Calculated properties

| compound | symmetry | case | functional | remark | result |
|---|---|---|---|---|---|
| Cr3Cu7 | C2/m, No. 12 | - | PBEsol | not the ground state | N(E) within ~0.2 eV of EF 0.570 states/eV per atom; DOS spin polarization near EF 5.10 %; maximum local spin moment 3.125 μB |
| MnCu4Hg5 | P4/mmm, No. 123 | - | PBEsol | - | D_calc 13.54 g/cc; mean distance to the closest neighbouring atom 2.747 Å; unit cell dimension a 3.144 Å; lattice parameter c 16.28 Å; mean bond length between the Hg site and its 12 nearest neighbours 2.885 Å |
| Sc3VRu4 | R-3m | +1.5% biaxial strain in the (0001) plane, other dimensions held | r2SCAN | - | N(E) within ~0.2 eV of EF 0.558 states/eV per atom; E_strain 8.107 meV atom⁻¹; average in-plane stress (tensile positive) 5.557 GPa |
| Fe3SnGe | R-3m, No. 166 | 120° spin configuration | r2SCAN | - | magnetization M 0.00 μB/atom |
| CoNi5 | P4/mmm, No. 123 | +1.5% (001) biaxial strain, out-of-plane dimension fixed | HSE06 | - | magnetization M 1.02 μB/atom |
| EuCu2Si2 | I4/mmm, No. 139 | P = 8 GPa | PBEsol | - | relative volume change -6.167 % |
| Ca2ZnNSb | P21/m, No. 11 | +0.5% biaxial strain parallel to (100) | SCAN0 | - | theoretical Eg 1.72 eV |
| MgCdSeTe | R3m, No. 160 | - | HSE06 | - | theoretical Eg 1.81 eV |
| K2TlInSb2 | Cm | - | PBEsol | - | softest optical mode frequency at q = 0 (negative if unstable) 48.19 cm^-1 |
| MgBeSi2As4 | I-4, No. 82 | -3% (001) biaxial strain, out-of-plane dimension fixed | LAK | doubtful | average electron effective mass 0.34 m_0 |
| Ag2Sn2SiGeSe8 | C2 | -3% biaxial strain in the (010) plane, other dimensions held | HSE06 | - | theoretical Eg 0.00 eV |
| TiRh | Pmma, No. 51 | - | optB88-vdW | - | N(E) within ~0.4 eV of EF 1.053 states/eV per atom |
| CoPdFe6Pt2Ni6 | Cm, No. 8 | - | PET-OMat-S (machine-learned potential) | - | Voigt–Reuss–Hill shear modulus 115.3 GPa; polycrystalline Young's modulus (Hill) 298.7 GPa; Poisson's ratio (Voigt–Reuss–Hill average) 0.295; vL (polycrystal) 5.941 km s⁻¹; polycrystalline transverse sound velocity 3.202 km s⁻¹; Debye temperature from elastic wave velocities 471.9 K |
| MnCoTiSi2 | I-4m2 | - | LDA | - | bulk elastic modulus 195 GPa |
| Al5GaNP3As2 | Pm | - | r2SCAN | - | mean atomic volume 19.2 Å³/atom |
| delta-VPO5 | - | +2% strain applied along the [001] axis | r2SCAN | - | εs 11.2 |